PBE predicts that TiSi2O6 in C222, No. 21 (under 4 GPa) (remark: doubtful) has a ⟨d⟩ from the Ti site to its 4 NNs of 1.800 angstrom.

PBEsol predicts that HfTiSi4N8 in Pm, No. 6 has a ⟨d⟩ from the Ti site to its 4 NNs of 1.906 angstrom.

PBE gives GeTi2O6 in C2 a ⟨d⟩ from the Ti site to its 4 NNs of 1.818 angstrom.

PBE gives TiSiN2O in P2_1, No. 4 a ⟨d⟩ from the Ti site to its 4 NNs of 1.897 angstrom.

PBE gives TiSiO4 in Cc, No. 9 a ⟨d⟩ from the Ti site to its 4 NNs of 1.816 angstrom.